Computed values

We ran RPBE on rescaled r²SCAN geometries on I bound to the Ir vacancy in IrSi (iridium monosilicide) (space group #62) (I next to 6 Si and 4 Ir, including the vacancy's formation, I taken from HI with release of H2, removed Ir referred to the pure element) (remark: not checked against measurements) and found that its solution energy without ZPE correction is 5.47 eV and its solution energy including r2SCAN zero-point energy is 5.49 eV.

When HCOOH(ads) → HCOO(ads) + H(ads) on Mo(321) at a PhEt precoverage of 1.2 nm⁻² (1.67 nm² cell, PhEt: ethylbenzene) is calculated with r²SCAN+rVV10//rev-vdW-DF2 (remark: the same calculation in rev-vdW-DF2 missed its lab check on clean surfaces' barriers), the activation energy (Ea) relative to the adsorbed reactant state is 0.56 eV and the reverse barrier height, Eb,rev, from products at infinite separation on the surface is 1.97 eV.

When Au diffusion via vacancies in NbN (niobium nitride) (space group #187) (on N's site, paired with a vacancy of N) is calculated with PBEsol on r²SCAN geometries (remark: not checked against measurements; the host rearranges differently round the pair and the lone vacancy), the binding energy of the solute–vacancy pair (positive values mean binding) is 0.96 eV.

We ran r²SCAN-D4//ωB97X-D3(BJ) on the gas-phase reaction Hf(N(CH3)2)3Cp + cyclo[NHSiH2NHSiH2] → Hf(NHSiH2NHSiH2(cyclo[CHCHCHCHCH]))(N(CH3)2)3 (second reactant: a molecular model of a silazane ring of two Si; surface modeled: silicon nitride) (remark: not checked against measurements; another of the model's groups binds in the highest saddle, which may lie too low; a structure keeps a stray imaginary mode; part of the path wasn't followed, so the barrier may be higher) and found that its activation enthalpy at 298 K relative to the separated reactants on the singlet surface is 53.4 kJ/mol.

When the reaction OH(surface) + HBr(g) → Br(surface) + H2O(g) on rutile SnO₂(110) hydroxylated with 4.7 terminal + 4.7 bridging OH nm⁻², with 4.7 OH nm⁻² exchanged for Br (1.29 nm² cell) is calculated with r²SCAN+rVV10 (remark: not checked against measurements; sensitive to the slab's thickness), the coverage-averaged reaction energy, 0 → this coverage is -0.28 eV and the average reaction energy from 2.3 per nm² to this coverage is -0.12 eV.

We ran rev-vdW-DF2 on Al(N(CH₃)₂)(C₂H₅) adsorbed at the Al termination of D0₂₃ ZrAl₃(110) and found that its shortest interfacial Al–Zr bond, adsorbate Al to surface Zr is 2.83 Å, its shortest Al(adsorbate)–Al(surface) bond length is 2.86 Å, its shortest interfacial N–Al bond, adsorbate N to surface Al is 2.00 Å, its r(Al–C) within the adsorbate is 2.00 Å, its intramolecular C–C bond length of the adsorbed species is 1.54 Å and its r(Al–N) within the adsorbate is 1.99 Å.

We ran PBE0-D3(BJ)//ωB97X-D3(BJ) on the gas-phase ligand exchange Sc(Me-amd)Cp2 + SiH2Cl2 → ScCp2Cl + SiH2ClN(C(CH3)(NCH3))(CH3) (Me-amd: N,N'-dimethylacetamidinate) (remark: not checked against measurements) and found that its ΔH of reaction at 298 K is -9.4 kJ/mol.

When gaseous Zn(acac) (name: (acetylacetonato)zinc) is calculated with binary-encounter-Bethe (BEB) theory on G0W0 levels//ωB97X-D3(BJ) (remark: not checked against measurements), the electron-impact total ionization cross section (TICS) at 8 eV is 0.0919 Å², the electron-impact total ionization cross section (TICS) at 10 eV is 0.586 Å², the electron-impact total ionization cross section (TICS) at 12 eV is 1.35 Å², the electron-impact total ionization cross section (TICS) at 15 eV is 2.86 Å², the electron-impact total ionization cross section (TICS) at 20 eV is 6.36 Å² and the electron-impact total ionization cross section (TICS) at 30 eV is 11.7 Å².

We ran TASK on r²SCAN geometries on selenium-doped cubic BN (space group F-43m), 6.25% N-site substitution, 5.3×10²¹ cm⁻³ (periodic array of neutral dopants, at the undoped r2SCAN lattice, no spin-orbit coupling) (remark: not checked against measurements) and found that its valence-band shift ΔEv relative to the undoped crystal, aligned at the host cores is 0.369 eV, its spectral weight PKm(k) of the valence band edge state is 82 %, its Se character of the VBM is 16 %, its EC(doped) − EC(undoped) with the host cores aligned is -0.460 eV, its band-unfolding weight of the CBM state is 97 % and its selenium character of the conduction band edge is 11 %.

We ran ωB97M-V//r²SCAN+rVV10 on RuO4 adsorbed on Ge(100)-(2×1), with one Cl on each dimer atom (coverage 0.78 per nm², intact) (remark: not checked against measurements; at best metastable, as a reacted form is lower in r2SCAN+rVV10; a bond of the surface opens) and found that its adsorption energy (negative if bound) is -2.03 eV.

When the reaction in which H₂O₂ in water oxidizes the aluminum–nitrogen bond of the AlN model cluster AlCl₂(H₂O)-NH₂ (3 further explicit waters, etchant at 1 mol/L, multistep oxidation) is calculated with LC-ωPBE-D3(BJ)/SMD//B3LYP-D4 (remark: this method missed its lab check; includes the metal's uptake of water; the metal may hold too few waters), the Gibbs free energy of association of the separated reactants into the reactant complex at 25 °C is 1.2 kJ/mol, the Gibbs energy of activation for TS1 measured from the separated reactants (Al-O formation and H transfer, 25 °C) is 52.4 kJ/mol, the relative Gibbs energy ΔG of the intermediate (bond uncleaved, incoming non-water group bound to the metal, 25 °C, separated reactants as zero) is 5.6 kJ/mol, the Gibbs free energy of TS2 relative to the free reactants at 25 °C (N–O forms, Al–N breaks, O–O breaks and 2 H transfers) is 187.4 kJ/mol and the G(product complex) − G(separated reactants) at 25 °C is -100.4 kJ/mol.

When an O atom (bonded to 4 In; 2.82 Å from the defect) at interstitial H (charge -1; as H on metal; nearest metals In at 1.8 Å, In at 2.1 Å, In at 2.8 Å, In at 3.1 Å and In at 3.2 Å) in amorphous In-Zn oxide (In:Zn = 5:1) is calculated with HSE06 on r²SCAN geometries (remark: such values missed their lab check; a learned potential made the glass; usually not the lowest form at this charge), the C_Q (e²qQ/h) of ¹⁷O is -2.69 MHz.

When Cu diffusion along the coincidence interface of Ru(0001) with bcc Ta(110) (matched at 6:5 surface cells, rotated by 19.5°, Ta strained by 0.2% and -1.8%) is calculated with PBEsol (remark: the same calculation in r2SCAN missed its lab check; an idealized interface; metastable, as the host can rebuild around the defect), the energy of substitutional Cu paired with an Ru-site vacancy, relative to the lowest-energy Cu state there is 1.96 eV and the Cu interstitial(cy) energy relative to the Cu ground-state configuration there is 2.71 eV.

We ran TASK on interstitial O near the a-Al₂O₃/a-In₃GaZn₂O₈ interface (2.7 Å into the amorphous In3GaZn2O8 from interface 1, bonded to 1 In + 1 O + 1 Zn at charge +1, bonded to 2 Ga + 1 In at charge -2) (remark: one site in one model; a metastable level in HSE06; the glass itself may hold the carrier; the defect moves or rebonds away from this site; not converged with the cell's size; the same calculation in HSE06 missed its lab check) and found that its ε(0/-1) − E_VBM, a-In₃GaZn₂O₈ is 0.73 eV.

We ran PBEsol on r²SCAN geometries on Nb diffusion via vacancies in WSi₂ (tungsten disilicide) (space group #139) (on W's site, paired with a vacancy of W) (remark: the same calculation in r2SCAN missed its lab check; may not be converged with the cell's size; a structure wasn't relaxed in its final electronic state; an upper bound) and found that its activation energy for diffusion with a frozen-in vacancy concentration is 6.89 eV.

When a C atom (in C8H21HfN2S; bonded to 3 H and C; one of 4 alike) of the adsorbed product of the step O-Hf(NEt2)3* + H2S → O-Hf(NEt2)2(SH)* + HNEt2 (earlier: Hf(NEt2)4 binds at O-H and loses NEt2 as HNEt2) on (101)-oriented α-cristobalite SiO₂ with a single-silanol surface concentration of 4.9 × 10¹⁴ cm⁻² (coverage 0.61 per nm²) is calculated with r²SCAN+rVV10 (remark: the product may have lower forms), the d(C–H) is 1.09 Å, the carbon–carbon bond length is 1.53 Å and the height z (z = 0 at the top heavy atom of the adsorbate-free surface) is 5.0 Å.